Simulation summary

compound; functional; remark; Li–V pair migration energy (Rh sites) [eV]; migration barrier of the Li interstitial or interstitialcy [eV]
Li diffusion in bulk fcc Rh; RPBE; the same calculation in r2SCAN missed its lab check; 1.55; 1.52